Simulation summary

PET-OMat-S (machine-learned potential) predicts that GaInSb2 (space group P3m1) (+2% biaxial strain in the (0001) plane) has a strain energy of 7.221 meV/atom and an average in-plane stress (σxx + σyy)/2 (tensile > 0) of 1.633 GPa.
r2SCAN+D4 predicts that La2O3 (space group P-3m1, no. 164) (biaxial ε∥ = +2.4%, (10-10) plane) has a strain energy of 6.639 meV/atom and an average in-plane stress (σxx + σyy)/2 (tensile > 0) of 2.627 GPa.
GFN1-xTB (tight binding) gives 8H-SiC (+0.5% uniaxial strain parallel to [1-100]) a strain energy of 0.309 meV/atom and a uniaxial stress (+ tensile, − compressive) of 1.757 GPa.
PET-OMAD-S+D3(BJ) (machine-learned potential) predicts that willemite-II Si3N4 (biaxial ε∥ = -1.5%, (110) plane) has a strain energy of 7.494 meV/atom and an average in-plane stress (σxx + σyy)/2 (tensile > 0) of -8.583 GPa.
Stillinger-Weber (force field) predicts that ZnS (space group P63mc) (-0.8% biaxial strain in the (0001) plane) has a strain energy of 0.885 meV/atom and an average in-plane stress (σxx + σyy)/2 (tensile > 0) of -0.940 GPa.
Tersoff (force field) predicts that R8 Ge (space group R-3) (+2.4% biaxial strain in the (0001) plane) (remark: doubtful: it relaxed to a cell whose proportions differ from the given one's by over 8%) has a strain energy of 11.92 meV/atom and an average in-plane stress (σxx + σyy)/2 (tensile > 0) of 3.685 GPa.
DFT-PBE predicts that MgSiO3 ilmenite (biaxially strained by +3% in the (0001) plane, cell otherwise fixed) has a strain energy of 26.52 meV/atom and an average in-plane stress (σxx + σyy)/2 (tensile > 0) of 14.73 GPa.
CHGNet 0.3.0 (machine-learned potential) gives W3O8 (space group Cmmm, no. 65) (biaxial ε∥ = -1.5%, (001) plane) a strain energy of 10.43 meV/atom and an average in-plane stress (σxx + σyy)/2 (tensile > 0) of -9.714 GPa.
SevenNet-l3i5 (machine-learned potential) gives BaFe2HfO6 (space group R3, no. 146) (biaxial ε∥ = -2%, (10-10) plane) a strain energy of 6.515 meV/atom and an average in-plane stress (σxx + σyy)/2 (tensile > 0) of -4.256 GPa.
DFT-PBE gives ordered In0.25Ga0.75As0.5Sb0.5 (space group Cmm2, no. 35) (biaxial ε∥ = +1%, (001) plane) a strain energy of 1.201 meV/atom and an average in-plane stress (σxx + σyy)/2 (tensile > 0) of 0.693 GPa.
SevenNet-0 (machine-learned potential) predicts that AuFeTe2 (space group Cm, no. 8) (+4.5% uniaxial strain parallel to [100]) (remark: doubtful) has a strain energy of 4.343 meV/atom and a uniaxial stress (+ tensile, − compressive) of 1.024 GPa.
MACE-MPA-0 (machine-learned potential) gives ordered In0.5Al0.5As0.5Sb0.5 (space group P3m1, no. 156) (-1% uniaxial strain parallel to [11-20]) a strain energy of 0.470 meV/atom and a uniaxial stress (+ tensile, − compressive) of -0.512 GPa.
DFT-PBE gives InS (space group I4/mcm, no. 140) (under uniaxial strain of +1.5% in the [001] direction, other dimensions fixed) a strain energy of 1.305 meV/atom and a uniaxial stress (+ tensile, − compressive) of 1.208 GPa.
rev-vdW-DF2 gives WTiSe2Te2 (space group P-6m2, no. 187) (biaxial ε∥ = +0.5%, (0001) plane) a strain energy of 0.539 meV/atom and an average in-plane stress (σxx + σyy)/2 (tensile > 0) of 0.748 GPa.
DFT-PBEsol gives CoNi4Si10 (space group Immm, no. 71) (biaxial ε∥ = +1%, (010) plane) a strain energy of 1.495 meV/atom and an average in-plane stress (σxx + σyy)/2 (tensile > 0) of 1.906 GPa.
PBE+D3(BJ) predicts that ordered WS1.5Se0.5 (space group P3m1, no. 156) (biaxial ε∥ = -1.2%, (0001) plane) has a strain energy of 4.799 meV/atom and an average in-plane stress (σxx + σyy)/2 (tensile > 0) of -3.548 GPa.
MACE-MPA-0 (machine-learned potential) predicts that ordered Ta0.5Nb0.5N (space group Pmm2, no. 25) (under +3% shear between [100] and [001]) has a strain energy of 3.936 meV/atom and a τ_shear of 3.842 GPa.
PET-MAD-S 1.6+D3(BJ) (machine-learned potential) gives beta-Cu2HgI4 (space group I-42m, no. 121) (-1.2% uniaxial strain parallel to [110]) a strain energy of 0.475 meV/atom and a uniaxial stress (+ tensile, − compressive) of -0.418 GPa.
DFT-PBEsol predicts that a 2D sheet of ordered W0.5Mo0.5S2 (uniaxial strain εyy = +1.5%, y in-plane and ⊥ shortest lattice vector) has a strain energy of 2.600 meV/atom and a uniaxial membrane stress (negative in compression) of 2.024 N/m.
SevenNet-0 (machine-learned potential) gives Li2ZrTeO6 (space group R3) (+0.8% biaxial strain in the (0001) plane) a strain energy of 0.912 meV/atom and an average in-plane stress (σxx + σyy)/2 (tensile > 0) of 1.617 GPa.
DFT-PBE predicts that Ba3In2O6 (space group I4/mmm, no. 139) (-1.2% uniaxial strain parallel to [001]) has a strain energy of 0.966 meV/atom and a uniaxial stress (+ tensile, − compressive) of -1.423 GPa.
PET-OMat-S (machine-learned potential) predicts that TaNbAsP (space group Imm2) (-1.5% biaxial strain in the (010) plane) has a strain energy of 5.960 meV/atom and an average in-plane stress (σxx + σyy)/2 (tensile > 0) of -3.844 GPa.
DFT (LDA) predicts that ordered Sn0.25Si0.75C (space group P3m1, no. 156) (biaxial ε∥ = +0.75%, (0001) plane) has a strain energy of 1.900 meV/atom and an average in-plane stress (σxx + σyy)/2 (tensile > 0) of 3.715 GPa.
DFT-PBE predicts that ordered Mg0.5Cd0.25Zn0.25O (space group P4/mmm, no. 123) (biaxially strained by +2% in the (110) plane, cell otherwise fixed) has a strain energy of 9.850 meV/atom and an average in-plane stress (σxx + σyy)/2 (tensile > 0) of 6.507 GPa.
MACE-MPA-0 (machine-learned potential) predicts that Ba2ScTaO6 (space group Pmm2, no. 25) (biaxial ε∥ = -2%, (010) plane) has a strain energy of 10.77 meV/atom and an average in-plane stress (σxx + σyy)/2 (tensile > 0) of -6.347 GPa.
Tersoff (force field) gives ordered Si0.5Ge0.5 (space group Imm2, no. 44) (biaxial ε∥ = -1%, (001) plane) a strain energy of 2.527 meV/atom and an average in-plane stress (σxx + σyy)/2 (tensile > 0) of -1.919 GPa.
DFT-r2SCAN gives ordered Ga0.5Al0.5Sb (space group C2/m, no. 12) (biaxial ε∥ = -2%, (001) plane) (remark: doubtful) a strain energy of 6.032 meV/atom.
Stillinger-Weber (force field) predicts that Zn3SeTe2 (space group Cmc21) (+3% biaxial strain in the (001) plane) has a strain energy of 16.72 meV/atom and an average in-plane stress (σxx + σyy)/2 (tensile > 0) of 3.269 GPa.
GFN1-xTB (tight binding) predicts that wurtzite GaP (-2.4% uniaxial strain parallel to [0001]) has a strain energy of 5.586 meV/atom and a uniaxial stress (+ tensile, − compressive) of -3.309 GPa.
DFT-PBE gives PbGa2O4 (space group Cc) (+1.5% biaxial strain in the (001) plane) a strain energy of 2.449 meV/atom and an average in-plane stress (σxx + σyy)/2 (tensile > 0) of 1.803 GPa.
DFT (LDA) gives TiSiO4 (space group P-6m2, no. 187) (+0.5% uniaxial strain parallel to [11-20]) a strain energy of 0.120 meV/atom and a uniaxial stress (+ tensile, − compressive) of 0.381 GPa.
MACE-MPA-0 (machine-learned potential) predicts that Sr2PtO2S2 (space group Imm2) (+1% uniaxial strain along [001], other dimensions held) has a strain energy of 0.753 meV/atom and a uniaxial stress (+ tensile, − compressive) of 1.165 GPa.